Compound & System & Functional & Remark & Result \\
\hline
otherwise clean Al0.25Ga0.75N(10-10) & reaction NH3(g) + CH3* → NH2* + CH4(g) (exchange with a surface group; the molecule's H atom bonds to the surface group's C atom, and the rest of the molecule stays on the surface) at a surface Ga atom, a neighbouring N bears H, 1.29 nm² cell & HSE06-D3(BJ)//r²SCAN+rVV10 & not checked against measurements; a higher saddle may lie on the way; one random arrangement of the alloy; the barrier may be largely the molecule's release from another site; the saddle covers only a later part of the step; the saddle covers only part of the step & E_a,rev (from adsorbed products) 0.57 eV \\
SiO2(101) surface in the α-cristobalite phase with a silanol number of 4.9 OH/nm² (single silanols) & etch step (*O)3SiF + HCl(g) + NH3(g) → (*O)2SiClF + *OH + NH3(g) (HCl breaking the Si-O back bond, with NH3 as the proton's relay), 1.63 nm² cell & HSE06-D3(BJ)//r²SCAN+rVV10 & r2SCAN+rVV10 missed its lab check on barriers; a higher saddle may lie on the way; the product is barely a minimum; the saddle covers only a later part of the step; the saddle covers only part of the step & E_a,rev (from adsorbed products) 0.04 eV \\
SiO2 on Si(001) (model 2) & Si dangling bond (backed by three Si, a model of the Pb1 centre) near the interface, 1.1 Å into the Si from interface 2, total charge +1, reaction: Si-H → H in one of that atom's back bonds & r2SCAN & one path at one site in one model; the same calculation in HSE06 missed its lab check & activation energy of the reverse reaction 0.38 eV \\
ordinary bond between two As atoms in the near-interface region of Al2O3 on (001)-oriented, As-terminated GaAs & 1.0 Å into the GaAs from interface 1, the upper As-terminated (001) face of GaAs against Al2O3, total charge 0, reaction: As-As + NH3 → As-NH2 + H-As & r²SCAN+rVV10 & one path at one site in one model; the products have a lower arrangement; not checked against measurements & activation energy of the reverse reaction 0.05 eV; ΔE = E_final − E_initial 1.89 eV \\
Ge dangling bond with two Ge and one Si back-bond near the SiO2/Si0.25Ge0.75(001) interface, the Si0.25Ge0.75 relaxed & 0.5 Å into the Si0.25Ge0.75 from interface 2, total charge +1, reaction: Ge-H → bare Ge + H in a nearby bond & HISS & one path at one site in one model; the products have a lower arrangement; the same calculation in HSE06 missed its lab check & activation energy of the reverse reaction 0.78 eV \\
β-Si3N4(0001) surface with 6.0 NH2/nm² and 6.0 NH/nm² & reaction N-SiH3* + N2H4 → N-SiH2(NHNH2)* + H2 (co-reactant's ligand exchange; following N-H* + SiH3(NiPr2) → N-SiH3* + HNiPr2; the grafted Si is bonded to one NH of the surface), 1.50 nm² cell & HSE06-D3(BJ)//r²SCAN+rVV10 with a ωB97M-V cluster correction & r2SCAN+rVV10 missed its lab check on barriers; a higher saddle may lie on the way; the saddle covers only a later part of the step; the saddle covers only part of the step & activation barrier for the reverse reaction, starting from the adsorbed products 1.59 eV \\
hydroxylated anatase TiO2(001), with 4.7 terminal OH per nm² & reaction O-H* + Sn(NMe2)4 → O-Sn(NMe2)3* + HNMe2 (first ligand exchange), 1.28 nm² cell & ωB97M-V//r²SCAN+rVV10 & r2SCAN+rVV10 missed its lab check on barriers; a barrierless path may exist; a higher saddle may lie on the way; other bonds change too; the saddle covers only a later part of the step; the saddle covers only part of the step & E_a,rev (from adsorbed products) 0.69 eV \\
bare (110) facet of InAs & etch step *InBr + Br2(g) → *InBr-Br + Br (on 1 As), where Br is shared with In (Br2 splitting its Br-Br bond; once the site has reacted with 1 Br2), 1.57 nm² cell & RPBE//r²SCAN+rVV10 & not checked against measurements; a barrierless path may exist; a higher saddle may lie on the way; a lower path may exist; other bonds change too; the product isn't quite the equation's; the saddle covers only a later part of the step; the saddle covers only part of the step & E_a,rev 0.03 eV \\
GaN(10-10), with one NH2 on each top Ga and one H on each top N & etch step *NH + HBr(g) → Br (held as an anion, near the surface but with no covalent bond to it) + *NH-H (HBr splitting its H-Br bond), 0.99 nm² cell & r²SCAN+rVV10 & not checked against measurements; a barrierless path may exist; a higher saddle may lie on the way; a lower path may exist; the saddle covers only a later part of the step; the saddle covers only part of the step; the saddle may be that of another motion & reverse barrier from an intermediate 2.25 eV \\
hydroxyl-terminated α-Al2O3(0001), 15.3 bridging OH per nm² & reaction O-H* + WF6 → O-WF5* + HF (first ligand exchange), 1.37 nm² cell & HSE06-D3(BJ)//r²SCAN+rVV10 & r2SCAN+rVV10 missed its lab check on barriers & activation energy of the reverse step, largest rise from a minimum to a saddle 0.81 eV \\
O vacancy near the interface of a HfO2 and SiO2 bilayer on Si(110), HfO2 outermost & 0.4 Å into the amorphous SiO2 from interface 3, the second interface of SiO2 with HfO2, total charge 0, reaction: Si-Si + H2 → Si-H + H-Si & r²SCAN+rVV10 & one path at one site in one model; not checked against measurements & activation energy of the reverse reaction 2.40 eV \\
bare Au(111) facet & reaction WF6 → WF5* + F* (dissociative adsorption), 1.16 nm² cell & r²SCAN+rVV10 & this method missed its lab check on barriers; a structure isn't fully relaxed & reverse reaction barrier 0.06 eV \\
an O vacancy near the interface of GeO2 on Ge(001) & 1.9 Å into the amorphous GeO2 from interface 1, total charge 0, reaction: Ge-Ge + HF → Ge-F + H-Ge & HISS & one path at one site in one model; the products have a lower arrangement; not checked against measurements & activation energy of the reverse reaction 1.64 eV; ΔE = E_final − E_initial 0.40 eV \\
β phase of the clean GaAs(001)-c(4×4) surface & reaction GeH4(g) → GeH3* + H* (dissociative adsorption) at the two atoms of one dimer (bare As and bare As), the dimer is the middle one of its block, 1.28 nm² cell & RPBE//r²SCAN+rVV10 & r2SCAN+rVV10 missed its lab check on barriers; other bonds change too & reverse reaction barrier 0.69 eV \\
As_2O≡Ga• centre near the interface of Al2O3 on cation-terminated In0.5Ga0.5As(001) & 0.5 Å into the In0.5Ga0.5As from interface 1, the upper cation-terminated (001) face of In0.5Ga0.5As against Al2O3, total charge 0, reaction: among the atoms of Ga-H + HCl, a step that breaks Cl-H and forms In-Cl, Al-O and H-H & r²SCAN+rVV10 & one path at one site in one model; a more direct path may be much lower; the H2 is bound to the site; the products have a lower arrangement; not checked against measurements & activation energy of the reverse reaction 0.06 eV \\
Ge(111), with one H on each top Ge atom & etch step (*Ge)GeH3 + *Ge-H → *Ge + *Ge + GeH4(g) (GeH4 leaving, with a neighbour's H; once the site has reacted with 2 H2), 1.25 nm² cell & RPBE//r²SCAN+rVV10 & r2SCAN+rVV10 missed its lab check on barriers; may include the relief of strain in an etched pit & E_a,rev (from adsorbed products) 0.83 eV \\
near-interface oxygen vacancy in a-Hf0.5Zr0.5O2/a-SiO2 & 5.4 Å into the amorphous SiO2 from interface 1, total charge 0, reaction: Si-Si + H2 → Si-H + H-Si & r²SCAN+rVV10 & one path at one site in one model; the products have a lower arrangement; not checked against measurements & activation energy of the reverse reaction 1.70 eV; ΔE = E_final − E_initial 1.57 eV \\
SiO2 on Si0.5Ge0.5(001) pseudomorphic to Si & Si dangling bond (backed by two Si and one Ge, a centre of the Pb family) near the interface, 0.9 Å into the Si0.5Ge0.5 from interface 1, total charge 0, reaction: Si• + H2O → Si-OH + H & r2SCAN & one path at one site in one model; the bonds that change differ from those named; the released atom ends up bonded, not free; may include a change elsewhere in the stack; not checked against measurements & activation energy of the reverse reaction 1.14 eV \\
near-interface oxygen vacancy in a-HfO2/a-SiO2 & 2.9 Å into the amorphous HfO2 from interface 2, total charge +1, reaction: H in the O vacancy → the vacancy + H on a nearby anion & r2SCAN & one path at one site in one model; the products have a lower arrangement; not checked against measurements & activation energy of the reverse reaction 0.06 eV; ΔE = E_final − E_initial 3.24 eV \\
clean m-HfO2(-111) & ligand transfer O* + SiF4 → O-SiF3* + F*, which hands F to a top Hf atom (originally bonded to 6 O), 1.31 nm² cell & r²SCAN+rVV10 & not checked against measurements; a higher saddle may lie on the way; the saddle covers only a later part of the step; the saddle covers only part of the step & E_a,rev 0.11 eV \\
H-covered Si(001)-2×1 & reaction Si2H6(g) + H* → SiH3* + SiH4(g) (exchange with a surface group; the molecule's Si atom gives one of its own H atoms to the leaving group, and takes the surface's) at a surface Ge atom next to Si, 2.36 nm² cell & RPBE//r²SCAN+rVV10 & not checked against measurements; a higher saddle may lie on the way & activation energy of the reverse step, largest rise from a minimum to a saddle 1.90 eV \\
interfacial Si dangling bond (C₃ back-bonds) at nitrided SiO2 on polar 4H-SiC & 0.7 Å into the 4H-SiC from interface 1, the Si face, (0001), of 4H-SiC against nitrided SiO2, total charge 0, reaction: Si-H + HF → Si-F + H2 & r2SCAN & one path at one site in one model; the products have a lower arrangement; not checked against measurements & activation energy of the reverse reaction 2.62 eV; ΔE = E_final − E_initial -0.95 eV \\
fivefold-coordinated site on ScF3(100) & ligand transfer F* + AlCl(CH3)2 → CH3* + AlFCl(CH3), which hands CH3 to a top Sc atom (originally bonded to 5 F; already with 2 CH3 in place of as many F), 1.62 nm² cell & RPBE//r²SCAN+rVV10 & r2SCAN+rVV10 missed its lab check on barriers; a lower path may exist; other bonds change too & reverse activation barrier relative to the adsorbed products 0.21 eV \\
Si dangling bond with mixed Ge/O/Si backbonding near the interface of a HfO2/SiO2 stack on Si0.75Ge0.25(001) pseudomorphic to Si & 0.6 Å into the Si0.75Ge0.25 from interface 1, the upper (001) face of Si0.75Ge0.25 against SiO2, total charge +1, reaction: Si-H → bare Si + H on a nearby anion & r2SCAN & one path at one site in one model; the end is hardly a minimum; the same calculation in HSE06 missed its lab check & activation energy of the reverse reaction 0.00 eV \\